crystal	symmetry	theory	result
NiAlBO4	Pnma	r2SCAN+U	volumetric mass density 4.43 g/cm³; E_compound − E_competing phases -3 meV atom⁻¹
FeNiB2	Amm2	DFT-r2SCAN	volumetric mass density 7.10 g/cm³; E_compound − E_competing phases -8 meV atom⁻¹; D(EF) 0.28 per eV per atom
Hf2ReIr	Amm2	DFT-r2SCAN	volumetric mass density 17.02 g/cm³; E_compound − E_competing phases 442 meV atom⁻¹; cohesive energy Ec 7.21 eV/atom; D(EF) 0.85 per eV per atom
Sc2MoSi2	P4/mbm	DFT-PBEsol	volumetric mass density 4.81 g/cm³; E_compound − E_competing phases 66 meV atom⁻¹; D(EF) 0.60 per eV per atom